HfNbAg (P4/nmm), (100) face, film thickness 8.5 Å | r2SCAN | average nearest-neighbor distance ⟨dNN⟩: 2.807 Å | extent of the slab's atomic coordinates along the surface normal: 6.969 Å | shortest interatomic contact: 2.693 Å
MgAuZn2 (I4/mmm), (100) surface, 4.0 Å film | r2SCAN | average nearest-neighbor distance ⟨dNN⟩: 2.657 Å | extent of the slab's atomic coordinates along the surface normal: 2.853 Å | shortest interatomic contact: 2.625 Å
Ag₄Zn₂Ga₅ (C2/m), (100) face, film thickness 9.5 Å | r2SCAN | average nearest-neighbor distance ⟨dNN⟩: 2.591 Å | extent of the slab's atomic coordinates along the surface normal: 7.815 Å | shortest interatomic contact: 2.502 Å
CaSn₂Te₃ (Immm), (001) face, film thickness 13.4 Å | HSE06 | average nearest-neighbor distance ⟨dNN⟩: 3.040 Å | extent of the slab's atomic coordinates along the surface normal: 11.39 Å | shortest interatomic contact: 3.028 Å
HfTi₃C₂N₂ (P4mm), (110) face, film thickness 6.5 Å | r2SCAN | average nearest-neighbor distance ⟨dNN⟩: 2.091 Å | extent of the slab's atomic coordinates along the surface normal: 4.601 Å | shortest interatomic contact: 1.986 Å
RuN2 (Pnnm), (001) surface, 6.7 Å film | r2SCAN | average nearest-neighbor distance ⟨dNN⟩: 1.551 Å | extent of the slab's atomic coordinates along the surface normal: 5.244 Å | shortest interatomic contact: 1.245 Å
PdPbF₆ (R3̄m), (112̄0) face, film thickness 3.7 Å | HSE06 | average nearest-neighbor distance ⟨dNN⟩: 1.987 Å | extent of the slab's atomic coordinates along the surface normal: 2.580 Å | shortest interatomic contact: 1.907 Å
YSeF (P6₃/mmc), (112̄0) face, film thickness 7.9 Å | HSE06 | average nearest-neighbor distance ⟨dNN⟩: 2.434 Å | extent of the slab's atomic coordinates along the surface normal: 6.568 Å | shortest interatomic contact: 2.124 Å
Ag₅Cu (Cm), (010) face, film thickness 4.2 Å | r2SCAN | average nearest-neighbor distance ⟨dNN⟩: 2.698 Å | extent of the slab's atomic coordinates along the surface normal: 2.869 Å | shortest interatomic contact: 2.355 Å
TaRu₃Ge₂, slab model of the (101) surface, film thickness ~11 Å, plane indexed on the ordered lattice, Ni replacing the outermost Ru atoms | PBEsol | average nearest-neighbor distance ⟨dNN⟩: 2.519 Å | thickness between the outermost atoms: 10.63 Å | minimum distance d_min from a substitution site to any atom in the rest of the slab: 2.386 Å
V2GaC (P63/mmc), (11-20) surface, 5.8 Å film | r2SCAN | average nearest-neighbor distance ⟨dNN⟩: 2.105 Å | extent of the slab's atomic coordinates along the surface normal: 4.495 Å | shortest interatomic contact: 1.918 Å
Cs₂AgAuCl₆ (I4/mmm), (100) face, film thickness 14.4 Å | HSE06 | average nearest-neighbor distance ⟨dNN⟩: 2.591 Å | extent of the slab's atomic coordinates along the surface normal: 14.56 Å | shortest interatomic contact: 2.289 Å
Ta₃Mo₄ (R3̄m), (101̄1) face, film thickness 11.4 Å | r2SCAN | average nearest-neighbor distance ⟨dNN⟩: 2.648 Å | extent of the slab's atomic coordinates along the surface normal: 10.44 Å | shortest interatomic contact: 2.511 Å
MoPt2 (Immm), (100) surface, 5.5 Å film | r2SCAN | average nearest-neighbor distance ⟨dNN⟩: 2.562 Å | extent of the slab's atomic coordinates along the surface normal: 4.042 Å | shortest interatomic contact: 2.500 Å
ZrPd₅Ag₂ (I4/mmm), (100) face, film thickness 6.0 Å | r2SCAN | average nearest-neighbor distance ⟨dNN⟩: 2.741 Å | extent of the slab's atomic coordinates along the surface normal: 4.241 Å | shortest interatomic contact: 2.697 Å
CaYPt₄Sn₂ (P6̄m2), (112̄0) face, film thickness 6.8 Å | r2SCAN | average nearest-neighbor distance ⟨dNN⟩: 2.740 Å | extent of the slab's atomic coordinates along the surface normal: 4.866 Å | shortest interatomic contact: 2.647 Å
TiMoAl₄, slab model of the (001) surface, ~12 Å thick ({001} of the parent tetragonal lattice), outermost Ti replaced by Cu | PBEsol | average nearest-neighbor distance ⟨dNN⟩: 2.662 Å | thickness between the outermost atoms: 10.32 Å | minimum distance d_min from a substitution site to any atom in the rest of the slab: 2.582 Å
Mg₄Y₃Cu₂, slab model of the (001) surface, film thickness ~8 Å, plane indexed on the ordered lattice, Lu replacing the outermost Y atoms | PBEsol | average nearest-neighbor distance ⟨dNN⟩: 2.805 Å | thickness between the outermost atoms: 5.277 Å | minimum distance d_min from a substitution site to any atom in the rest of the slab: 2.663 Å
CsHgBrI₂ (P2₁/m), (001) face, film thickness 8.2 Å | HSE06 | average nearest-neighbor distance ⟨dNN⟩: 2.905 Å | extent of the slab's atomic coordinates along the surface normal: 6.106 Å | shortest interatomic contact: 2.561 Å
Nb₄Mo₃Ru₂ (P3̄m1), (101̄0) face, film thickness 7.7 Å | r2SCAN | average nearest-neighbor distance ⟨dNN⟩: 2.583 Å | extent of the slab's atomic coordinates along the surface normal: 6.299 Å | shortest interatomic contact: 2.502 Å
Ca₃Ni₄In₄, slab model of the (001) surface, film thickness ~8 Å, plane indexed on the ordered lattice, Zn replacing the outermost In atoms | PBEsol | average nearest-neighbor distance ⟨dNN⟩: 2.597 Å | thickness between the outermost atoms: 6.685 Å | minimum distance d_min from a substitution site to any atom in the rest of the slab: 2.408 Å
Hf2ZnC (R-3m), (11-20) surface, 9.7 Å film | r2SCAN | average nearest-neighbor distance ⟨dNN⟩: 2.351 Å | extent of the slab's atomic coordinates along the surface normal: 8.114 Å | shortest interatomic contact: 2.109 Å
Pd₄Au₃Sn₂ (C2/m), (001) face, film thickness 8.4 Å | r2SCAN | average nearest-neighbor distance ⟨dNN⟩: 2.777 Å | extent of the slab's atomic coordinates along the surface normal: 7.175 Å | shortest interatomic contact: 2.770 Å
HT-TiPtGe, (010) face, film thickness 7.7 Å | r2SCAN | average nearest-neighbor distance ⟨dNN⟩: 2.507 Å | extent of the slab's atomic coordinates along the surface normal: 6.557 Å | shortest interatomic contact: 2.421 Å
anatase TiO₂ (I4₁/amd), (101) face, film thickness 10.5 Å | HSE06 | average nearest-neighbor distance ⟨dNN⟩: 1.854 Å | extent of the slab's atomic coordinates along the surface normal: 9.270 Å | shortest interatomic contact: 1.766 Å
Ni₃Al (Pmmn), (100) face, film thickness 4.0 Å | r2SCAN | average nearest-neighbor distance ⟨dNN⟩: 2.421 Å | extent of the slab's atomic coordinates along the surface normal: 2.166 Å | shortest interatomic contact: 2.403 Å
TlCoCl₃ (P6₃/mmc), (101̄0) face, film thickness 17.6 Å | r2SCAN | average nearest-neighbor distance ⟨dNN⟩: 2.607 Å | extent of the slab's atomic coordinates along the surface normal: 15.84 Å | shortest interatomic contact: 2.398 Å
Rb₄OBr₂ (I4/mmm), (100) face, film thickness 8.1 Å | HSE06 | average nearest-neighbor distance ⟨dNN⟩: 2.931 Å | extent of the slab's atomic coordinates along the surface normal: 6.115 Å | shortest interatomic contact: 2.668 Å
Sr₃V₂O₈ (C2), (100) face, film thickness 13.1 Å | PBEsol | average nearest-neighbor distance ⟨dNN⟩: 1.881 Å | extent of the slab's atomic coordinates along the surface normal: 13.14 Å | shortest interatomic contact: 1.670 Å
HfTiCu, slab model of the (110) surface, ca. 11 Å thick, outermost copper exchanged for gold | PBEsol | average nearest-neighbor distance ⟨dNN⟩: 2.696 Å | thickness between the outermost atoms: 8.704 Å | minimum distance d_min from a substitution site to any atom in the rest of the slab: 2.664 Å
ScTi₃In₃ (P6₃/m), (101̄1) face, film thickness 7.8 Å | r2SCAN | average nearest-neighbor distance ⟨dNN⟩: 2.761 Å | extent of the slab's atomic coordinates along the surface normal: 7.010 Å | shortest interatomic contact: 2.557 Å
TaMo₈ (I4/mmm), (100) face, film thickness 9.4 Å | r2SCAN | average nearest-neighbor distance ⟨dNN⟩: 2.626 Å | extent of the slab's atomic coordinates along the surface normal: 7.668 Å | shortest interatomic contact: 2.527 Å